DFT results

According to LDA, SiGe3 (P3m1) (+1.5% biaxial strain in the (0001) plane) has a lattice strain perpendicular to the (0001) planes of -0.523 %.

According to PBEsol, AgAuY2O4 (P-6m2) has a bulk elastic modulus of 121 GPa.

At the LDA level, SnWO5 (I4mm) shows an enthalpy of formation of -2.00 eV per atom.

According to r2SCAN, IrCoAl4 (P4/mmm) has a lowest optical phonon frequency at Γ (imaginary shown as negative) of 129.8 1/cm.